Computed values

We ran r2SCAN+D3(BJ) on rhombohedral CaZnSe2 (calcium zinc selenide) (R-3m) and found that its directional harmonic mean hole mass ⟨1/mh*⟩⁻¹ is 0.421 m_e.